Relaxed structures from a DFT study of interstitial O at the perfect screw dislocation in GaAs (F-43m)

They can include metastable forms and reference structures, such as a clean host or a free molecule. Learned potentials proposed many of the starting structures, and made any amorphous part.

The defect in the dipole's cell (As288Ga288O), relaxed in r2SCAN:
577
Lattice="21.2493 -19.6576 2.0034 20.655 19.6576 -2.0062 0 0 16.0337" pbc="T T T"
Ga 30.102 10.235 -0.962
Ga 13.838 6.888 -0.676
As 13.842 9.341 -0.747
As 27.772 9.468 -0.746
As 25.462 6.181 -0.553
Ga 16.155 10.176 -0.598
Ga 23.122 10.262 -0.562
As 16.154 12.63 -0.566
Ga 25.428 13.56 -0.589
As 18.509 6.122 -0.502
Ga 20.819 6.964 -0.482
As 20.809 9.42 -0.527
As 23.113 12.719 -0.506
Ga 18.462 13.474 -0.477
Ga 18.539 3.67 -0.357
As 18.439 15.928 -0.334
Ga 20.738 16.783 -0.301
Ga 40.731 0.401 0.018
As 20.663 19.233 -0.038
Ga 5.79 0.484 0.11
As 33.87 2.594 0.185
Ga 30.029 0.56 0.329
As 25.702 -3.654 0.387
Ga 14.121 -2.955 0.382
As 5.689 2.924 0.384
Ga 36.101 3.621 0.385
Ga 28.017 -2.806 0.469
Ga 8.004 3.697 0.619
As 11.852 -3.882 0.694
As 8.009 6.163 0.733
As 30.401 -6.946 0.836
Ga 11.809 -6.297 0.776
Ga 31.272 6.955 0.926
As 10.335 9.402 0.982
As 31.288 9.413 0.991
As 9.457 -6.967 1.125
Ga 10.329 6.94 1.063
Ga 32.71 -6.146 1.193
As 28.928 6.262 1.238
Ga 12.665 10.175 1.208
As 32.691 -3.661 1.283
As 12.727 2.784 1.331
Ga 28.941 3.843 1.341
Ga 26.613 10.282 1.301
As 15.017 6.09 1.375
As 17.324 9.377 1.424
As 24.294 9.454 1.426
As 26.614 12.743 1.367
Ga 14.979 13.454 1.418
Ga 7.04 -2.765 1.528
Ga 15.031 3.632 1.522
As 21.989 6.154 1.53
Ga 17.332 6.921 1.477
Ga 24.3 6.998 1.458
Ga 19.636 10.216 1.476
As 19.625 12.671 1.523
Ga 21.934 13.515 1.522
As 4.739 -3.638 1.584
Ga 35.019 -2.913 1.568
As 26.656 2.904 1.59
As 10.712 -0.568 1.66
O 32.977 2.521 1.706
As 19.709 2.849 1.684
Ga 22.011 3.699 1.672
As 21.899 15.967 1.675
As 34.864 -0.464 1.872
Ga 12.946 0.369 1.918
Ga 26.613 0.433 1.901
As 17.503 -0.454 2.025
As 24.343 -0.397 1.984
Ga 2.284 0.439 2
Ga 19.796 0.402 1.972
Ga 37.197 0.367 1.99
As 6.959 -0.331 2.094
As 20.004 -16.806 2.292
Ga 22.308 -15.953 2.308
As 22.196 -3.691 2.288
Ga 17.57 -2.905 2.275
Ga 24.498 -2.837 2.325
As 22.284 -13.499 2.444
As 19.922 -6.987 2.442
Ga 22.232 -6.144 2.445
As 15.268 -3.753 2.404
As 37.148 2.809 2.404
Ga 4.535 3.732 2.405
Ga 17.63 -12.738 2.493
Ga 24.595 -12.661 2.517
As 17.621 -10.281 2.543
As 24.593 -10.203 2.547
Ga 19.935 -9.442 2.492
Ga 15.278 -6.206 2.54
As 15.315 -13.581 2.594
As 26.91 -6.903 2.605
As 29.264 -3.623 2.61
Ga 10.611 -2.913 2.613
Ga 26.906 -9.359 2.679
As 9.177 3.014 2.72
Ga 12.963 -9.478 2.763
As 12.967 -7.028 2.776
Ga 29.24 -6.093 2.782
Ga 30.021 0.628 2.928
As 32.46 6.13 2.87
Ga 32.347 3.691 3.003
Ga 30.107 10.251 3.05
Ga 9.077 0.609 3.066
As 11.523 6.108 3.135
As 33.917 -7.031 3.193
Ga 8.287 -6.098 3.192
Ga 11.525 3.641 3.23
Ga 13.841 6.917 3.336
Ga 27.773 7.017 3.301
As 13.831 9.379 3.264
As 27.778 9.471 3.282
As 8.314 -3.628 3.362
Ga 31.562 -2.904 3.35
As 30.025 3.024 3.352
Ga 16.151 10.19 3.408
Ga 23.12 10.252 3.446
As 16.143 12.647 3.437
Ga 25.426 13.55 3.41
As 36.218 -3.748 3.548
As 18.504 6.109 3.504
As 25.461 6.188 3.46
Ga 20.815 6.955 3.523
As 20.808 9.411 3.479
As 23.113 12.708 3.499
Ga 18.454 13.484 3.532
Ga 3.544 -2.833 3.647
As 16.218 2.808 3.586
Ga 25.482 3.732 3.578
Ga 38.52 -2.903 3.685
As 23.18 2.887 3.696
Ga 18.529 3.654 3.652
As 18.426 15.939 3.675
Ga 20.727 16.791 3.711
As 38.451 -0.452 3.93
As 27.904 -0.332 3.89
As 3.388 -0.394 3.986
As 20.96 -0.424 4
Ga 16.264 0.37 3.968
Ga 23.238 0.438 3.971
Ga 33.862 0.434 4.018
Ga 40.745 0.402 3.991
As 20.637 19.24 3.983
As 13.936 -0.484 4.069
Ga 5.655 0.441 4.073
As 23.482 -16.77 4.285
Ga 18.811 -16.001 4.331
As 18.736 -3.727 4.294
Ga 21.036 -2.873 4.264
As 31.658 -0.557 4.31
Ga 18.76 -6.181 4.441
As 25.688 -3.64 4.392
Ga 14.077 -2.928 4.389
Ga 27.989 -2.766 4.447
As 5.711 2.908 4.392
As 18.798 -13.543 4.476
As 25.761 -13.472 4.527
Ga 21.112 -12.699 4.457
As 21.103 -10.242 4.498
Ga 23.418 -9.4 4.534
As 16.451 -7.022 4.53
As 23.409 -6.942 4.475
Ga 35.955 3.651 4.485
Ga 16.455 -9.477 4.566
Ga 25.724 -6.098 4.564
Ga 14.141 -12.766 4.654
Ga 28.075 -12.653 4.698
As 14.143 -10.313 4.715
As 28.076 -10.2 4.705
As 11.743 -3.662 4.68
Ga 7.999 3.834 4.679
As 30.41 -6.965 4.849
Ga 11.757 -6.147 4.776
As 33.662 2.813 4.789
As 7.988 6.256 4.756
Ga 30.402 -9.421 4.934
Ga 31.269 6.959 4.937
As 10.338 9.413 4.991
As 31.28 9.415 5.003
As 9.448 -6.943 5.141
Ga 10.334 6.955 5.069
Ga 32.762 -6.291 5.192
Ga 12.665 10.184 5.249
As 32.804 -3.874 5.267
As 28.947 6.175 5.269
Ga 26.599 10.294 5.31
As 12.722 2.733 5.368
Ga 28.891 3.71 5.418
As 15.012 6.071 5.378
As 17.324 9.371 5.423
As 24.289 9.45 5.437
As 26.597 12.745 5.38
Ga 14.98 13.448 5.438
Ga 7.061 -2.809 5.5
Ga 15.029 3.607 5.537
As 21.983 6.156 5.539
Ga 17.328 6.912 5.482
Ga 24.293 6.993 5.471
Ga 19.638 10.214 5.481
As 19.631 12.672 5.523
Ga 21.942 13.518 5.525
As 4.747 -3.654 5.582
Ga 35.073 -2.939 5.566
As 26.598 2.922 5.622
Ga 9.043 0.556 5.671
As 19.708 2.849 5.69
Ga 22.01 3.703 5.677
As 21.915 15.974 5.673
As 35.129 -0.485 5.88
Ga 19.78 0.4 5.949
Ga 26.733 0.481 5.872
As 17.498 -0.462 5.972
As 6.835 -0.388 6.022
As 24.431 -0.383 5.993
Ga 2.277 0.439 6.044
Ga 37.374 0.378 6.002
Ga 12.852 0.328 6.133
As 20.006 -16.809 6.291
Ga 22.308 -15.959 6.306
As 22.207 -3.683 6.304
Ga 17.56 -2.909 6.269
Ga 24.509 -2.825 6.343
As 22.286 -13.504 6.45
As 15.261 -3.761 6.385
As 37.199 2.813 6.388
Ga 4.532 3.73 6.385
Ga 17.63 -12.73 6.506
Ga 24.597 -12.662 6.525
Ga 19.936 -9.436 6.504
As 19.926 -6.981 6.456
Ga 15.275 -6.214 6.535
Ga 22.238 -6.138 6.457
As 15.314 -13.555 6.625
As 17.622 -10.274 6.558
As 24.588 -10.208 6.554
As 26.899 -6.928 6.606
As 29.222 -3.65 6.586
Ga 12.957 -9.482 6.738
Ga 26.907 -9.385 6.68
As 12.958 -7.027 6.723
As 9.173 2.869 6.651
Ga 29.219 -6.108 6.779
Ga 10.609 -3.014 6.827
As 31.644 -0.579 6.899
Ga 32.418 3.664 6.863
As 32.449 6.125 6.881
As 10.697 -0.589 7.083
As 11.508 6.101 7.137
Ga 30.099 10.244 7.061
Ga 8.265 -6.104 7.214
Ga 31.561 -3.008 7.153
Ga 11.481 3.639 7.204
As 33.912 -7.021 7.26
Ga 13.839 6.887 7.339
Ga 27.763 7.031 7.275
As 13.843 9.34 7.267
As 27.769 9.476 7.277
As 8.271 -3.648 7.403
As 30.106 2.887 7.374
Ga 16.158 10.17 7.412
As 16.159 12.623 7.437
Ga 25.428 13.561 7.428
As 18.51 6.123 7.514
As 25.458 6.185 7.47
Ga 20.82 6.964 7.536
As 20.809 9.42 7.489
Ga 23.122 10.262 7.455
As 23.113 12.719 7.511
Ga 18.465 13.471 7.536
As 36.214 -3.755 7.579
Ga 3.563 -2.825 7.646
As 16.241 2.816 7.603
Ga 25.459 3.73 7.631
Ga 38.514 -2.909 7.707
As 23.161 2.887 7.71
Ga 18.54 3.67 7.661
As 18.446 15.925 7.676
Ga 20.745 16.781 7.712
Ga 33.807 0.332 7.824
Ga 23.224 0.436 7.949
As 38.452 -0.461 7.999
As 3.491 -0.381 7.996
As 20.93 -0.421 7.995
As 27.784 -0.386 7.972
Ga 16.429 0.38 7.972
Ga 40.734 0.401 8.03
As 20.674 19.231 7.969
As 14.188 -0.504 8.057
Ga 5.793 0.484 8.124
As 23.475 -16.768 8.294
Ga 18.84 -15.988 8.335
As 18.72 -3.721 8.299
Ga 21.022 -2.869 8.268
Ga 29.99 0.564 8.325
Ga 18.75 -6.176 8.449
As 25.698 -3.656 8.404
Ga 14.122 -2.954 8.399
As 5.693 2.924 8.396
Ga 35.977 3.609 8.447
As 18.809 -13.537 8.482
As 25.764 -13.472 8.538
Ga 21.118 -12.695 8.463
As 21.107 -10.241 8.506
Ga 23.42 -9.402 8.543
As 16.438 -7.013 8.54
As 23.41 -6.947 8.485
Ga 28.012 -2.808 8.487
Ga 16.445 -9.47 8.577
Ga 25.724 -6.11 8.571
Ga 8.007 3.696 8.634
Ga 14.122 -12.739 8.668
Ga 28.071 -12.631 8.742
As 14.122 -10.278 8.728
As 28.076 -10.182 8.73
As 11.853 -3.881 8.711
As 33.673 2.727 8.656
As 8.009 6.161 8.749
Ga 11.809 -6.296 8.793
Ga 30.409 -9.412 8.945
As 30.402 -6.948 8.852
Ga 31.278 6.97 8.946
As 10.334 9.398 8.998
As 31.285 9.425 9.014
As 9.456 -6.96 9.144
Ga 10.329 6.938 9.079
Ga 32.711 -6.149 9.209
Ga 12.665 10.169 9.222
As 32.697 -3.664 9.297
As 12.727 2.784 9.347
Ga 28.943 3.838 9.349
As 28.934 6.261 9.256
Ga 26.61 10.287 9.322
As 15.016 6.09 9.391
As 17.323 9.377 9.44
As 24.292 9.457 9.446
As 26.613 12.747 9.387
Ga 14.988 13.425 9.425
Ga 7.04 -2.765 9.544
Ga 15.03 3.633 9.539
As 21.988 6.156 9.55
Ga 17.331 6.921 9.494
Ga 24.298 7.001 9.479
Ga 19.635 10.216 9.493
As 19.624 12.671 9.539
Ga 21.933 13.515 9.539
As 4.739 -3.637 9.601
Ga 35.033 -2.934 9.576
As 26.657 2.909 9.615
As 10.712 -0.567 9.676
As 19.706 2.85 9.705
Ga 22.006 3.7 9.697
As 21.899 15.967 9.693
As 34.897 -0.488 9.881
Ga 12.946 0.369 9.935
Ga 26.605 0.439 9.924
As 17.503 -0.453 10.043
As 24.338 -0.397 10.005
Ga 2.293 0.439 10.012
Ga 19.795 0.403 9.991
Ga 37.223 0.369 10.004
As 6.958 -0.33 10.11
As 20.015 -16.807 10.301
Ga 22.316 -15.952 10.319
As 22.195 -3.692 10.305
Ga 17.57 -2.904 10.293
Ga 24.496 -2.837 10.343
As 15.269 -3.751 10.421
As 37.182 2.81 10.39
Ga 4.542 3.732 10.418
As 22.285 -13.498 10.46
Ga 17.624 -12.744 10.509
Ga 24.596 -12.661 10.533
Ga 19.932 -9.444 10.509
As 19.921 -6.988 10.459
Ga 22.231 -6.145 10.462
As 15.307 -13.584 10.613
As 17.618 -10.285 10.561
As 24.592 -10.203 10.563
As 26.909 -6.906 10.621
Ga 15.279 -6.204 10.558
As 29.264 -3.63 10.624
Ga 10.611 -2.912 10.63
Ga 26.906 -9.361 10.695
As 9.176 3.013 10.738
Ga 12.962 -9.471 10.783
As 12.967 -7.023 10.794
Ga 29.239 -6.1 10.798
Ga 32.477 3.636 10.755
Ga 30.026 0.607 10.927
As 32.473 6.104 10.868
Ga 9.076 0.609 11.084
Ga 30.105 10.258 11.067
As 33.919 -7.039 11.206
Ga 8.285 -6.093 11.211
Ga 11.524 3.64 11.247
As 11.522 6.107 11.153
As 30.132 3.009 11.299
Ga 27.776 7.015 11.312
As 13.83 9.377 11.281
As 27.779 9.471 11.299
As 8.313 -3.624 11.381
Ga 31.564 -2.923 11.364
Ga 13.84 6.916 11.353
Ga 16.151 10.187 11.427
Ga 25.423 13.552 11.429
As 36.239 -3.786 11.543
As 18.501 6.112 11.523
As 25.463 6.189 11.478
Ga 20.812 6.958 11.542
As 20.805 9.413 11.497
Ga 23.118 10.255 11.464
As 16.143 12.643 11.458
As 23.111 12.71 11.517
Ga 18.454 13.481 11.55
As 16.215 2.81 11.604
Ga 25.489 3.734 11.602
Ga 38.532 -2.914 11.696
Ga 3.544 -2.832 11.664
As 23.185 2.889 11.717
Ga 18.525 3.656 11.671
As 18.426 15.936 11.695
Ga 20.727 16.79 11.73
As 38.48 -0.461 11.934
As 27.91 -0.334 11.902
As 3.387 -0.393 12.004
As 20.961 -0.423 12.019
Ga 16.263 0.371 11.985
Ga 23.239 0.439 11.993
Ga 33.9 0.35 12.026
Ga 40.769 0.399 12
As 20.638 19.239 12.005
As 13.936 -0.482 12.087
Ga 5.654 0.441 12.09
As 23.493 -16.771 12.295
Ga 18.837 -15.999 12.336
As 18.737 -3.727 12.311
Ga 21.037 -2.872 12.281
As 31.667 -0.58 12.318
As 25.69 -3.64 12.408
Ga 14.077 -2.926 12.407
As 5.71 2.908 12.41
As 18.803 -13.543 12.49
As 25.763 -13.473 12.543
Ga 21.115 -12.697 12.473
As 21.105 -10.24 12.515
As 16.452 -7.021 12.547
As 23.41 -6.942 12.491
Ga 18.761 -6.18 12.458
Ga 27.993 -2.771 12.462
Ga 36.001 3.634 12.45
Ga 16.456 -9.476 12.583
Ga 23.419 -9.399 12.551
Ga 25.725 -6.099 12.58
As 33.7 2.77 12.625
Ga 14.141 -12.761 12.663
Ga 28.075 -12.654 12.715
As 14.144 -10.309 12.733
As 28.075 -10.203 12.721
As 11.743 -3.66 12.697
Ga 7.998 3.834 12.697
Ga 11.757 -6.144 12.794
As 7.987 6.255 12.773
As 30.408 -6.974 12.865
Ga 31.276 6.95 12.935
Ga 30.4 -9.427 12.95
As 10.337 9.412 13.009
As 31.284 9.409 13.01
Ga 10.333 6.954 13.086
As 9.447 -6.938 13.16
Ga 32.761 -6.309 13.206
As 32.804 -3.897 13.281
As 28.96 6.163 13.273
Ga 12.664 10.181 13.267
Ga 26.599 10.293 13.325
As 12.719 2.734 13.386
Ga 28.965 3.695 13.407
As 15.011 6.072 13.396
As 17.322 9.373 13.445
As 26.597 12.744 13.397
Ga 7.059 -2.808 13.519
Ga 17.326 6.915 13.502
Ga 24.293 6.994 13.486
As 24.288 9.451 13.453
Ga 19.636 10.216 13.5
As 19.628 12.673 13.543
Ga 14.979 13.441 13.464
Ga 21.94 13.519 13.544
As 4.745 -3.653 13.602
Ga 35.094 -3.023 13.557
As 26.647 2.922 13.623
Ga 15.026 3.608 13.555
As 21.983 6.157 13.555
Ga 9.041 0.556 13.689
As 19.708 2.85 13.706
Ga 22.01 3.703 13.694
As 21.911 15.975 13.694
As 35.204 -0.59 13.829
Ga 26.75 0.48 13.891
As 17.497 -0.461 13.989
As 6.832 -0.387 14.041
As 24.443 -0.379 14.01
Ga 19.779 0.4 13.966
Ga 37.416 0.361 14.004
Ga 2.278 0.439 14.063
Ga 12.85 0.328 14.15
As 20.034 -16.811 14.292
Ga 22.328 -15.957 14.316
As 22.21 -3.681 14.321
Ga 17.56 -2.909 14.286
As 15.261 -3.761 14.402
Ga 24.514 -2.822 14.36
As 37.25 2.804 14.356
Ga 4.531 3.73 14.405
As 22.29 -13.503 14.465
Ga 17.634 -12.733 14.52
Ga 24.599 -12.661 14.542
Ga 19.937 -9.437 14.52
As 19.928 -6.981 14.473
Ga 22.24 -6.137 14.474
As 15.319 -13.569 14.628
As 17.624 -10.277 14.574
As 24.589 -10.208 14.57
As 26.898 -6.93 14.623
Ga 15.276 -6.214 14.552
As 29.22 -3.659 14.6
Ga 26.907 -9.387 14.697
As 12.958 -7.027 14.74
As 9.17 2.869 14.67
Ga 32.389 3.671 14.7
Ga 12.959 -9.481 14.754
Ga 29.217 -6.114 14.794
Ga 10.608 -3.014 14.844
As 31.662 -0.605 14.904
As 32.457 6.121 14.881
As 10.696 -0.589 15.101
Ga 8.264 -6.103 15.232
Ga 31.558 -3.024 15.165
Ga 11.479 3.639 15.222
As 11.507 6.101 15.156
As 33.911 -7.025 15.28
Ga 27.767 7.022 15.281
As 8.27 -3.647 15.421
As 30.134 2.881 15.404
As 36.21 -3.764 15.61
As 16.24 2.815 15.619
Ga 25.48 3.726 15.63
Ga 38.509 -2.913 15.727
Ga 3.56 -2.824 15.665
Ga 33.899 0.189 15.714
As 23.174 2.887 15.718
As 38.449 -0.465 16.026
As 3.487 -0.38 16.018
As 20.933 -0.42 16.01
As 27.811 -0.383 15.987
Ga 16.427 0.38 15.989
Ga 23.229 0.436 15.963
As 14.187 -0.505 16.074
As 23.474 -16.767 16.315
Ga 18.88 -15.988 16.328
As 18.722 -3.721 16.316
Ga 21.024 -2.869 16.284
As 18.814 -13.537 16.497
Ga 21.122 -12.693 16.479
As 21.109 -10.24 16.522
As 23.412 -6.946 16.502
Ga 18.751 -6.176 16.465
As 25.764 -13.472 16.556
Ga 16.446 -9.471 16.591
Ga 23.422 -9.4 16.56
As 16.439 -7.015 16.556
Ga 25.726 -6.108 16.588
Ga 14.136 -12.749 16.672
As 14.124 -10.285 16.741
As 28.075 -10.182 16.747
Ga 28.071 -12.631 16.759
Ga 30.408 -9.41 16.963
